Calculated properties

Formula, Space group, Theory, Calculated band gap [eV]
Al2SbO6, P42/mnm, HSE, 0.00
CaZn3F8, Cm, HSE, 6.41
KRuH2Br8, C2/m, HSE, 0.86
AlTa2Te4, P21/c, r²SCAN+rVV10, 0.00